DFT results

According to HSE06 on r2SCAN geometries, an O atom (bonded to 1 Ga and 3 Zn; 3.43 Å from the defect) at interstitial H (charge -1; as H on metal; nearest metals Zn at 1.7 Å, Zn at 1.8 Å, In at 2.2 Å, Zn at 2.5 Å and In at 3.2 Å) in amorphous InGaZnO4 (remark: such values missed their lab check; a learned potential made the glass; usually not the lowest form at this charge) has a quadrupole coupling C_Q of ¹⁷O of -2.45 MHz.
At the HSE06 on r2SCAN geometries level, an O atom (bonded to 4 In; 3.48 Å from the defect) at an O vacancy holding one H (charge -1; as H on metal; the missing O was bonded to 1 In, 1 Ga and 1 Zn; nearest metals Ga at 1.8 Å, Zn at 2.1 Å, In at 2.7 Å, In at 3.0 Å and Zn at 3.0 Å) in amorphous 5:1:6 indium-gallium-zinc oxide (remark: such values missed their lab check; a learned potential made the glass; it may ionize in a larger cell; metals trap two of the electrons, and in HSE06 such forms are almost never as stable as charge +1; includes a lasting rearrangement of the glass) shows a quadrupole coupling C_Q of ¹⁷O of 4.72 MHz.